HfO2 (polar orthorhombic, No. 29) doped with Si and Ti on 3.12% and 3.12% of the cation sites respectively, stress-free, one quasi-random Hf30SiTiO64 cell, single domain, axis 1 the long one and 3 along the polarization as counted from fluorite
functional: HSE06 hybrid DFT
remark: not checked against measurements
elastic constant C11: 273 GPa
elastic constant C22: 394 GPa
elastic constant C33: 389 GPa
elastic constant C23: 126 GPa
elastic constant C13: 66 GPa
elastic constant C12: 106 GPa